Simulation summary

| Compound | Symmetry | Theory | Density of states within about 0.2 eV of the Fermi level [states/eV per atom] |
|---|---|---|---|
| InGa$_3$N | Pm$\bar{3}$m, No. 221 | GGA-PBE | 0.448 |